First-principles data

- tetragonal Sc₄AuCu₃ intermetallic (P4/mmm, #123), lattice parameters set to Sc₄AuZn₃ values: DFT (PBEsol) near-Fermi-level density of states (DOS, window half-width ≈ 0.2 eV) 0.727 states/eV per atom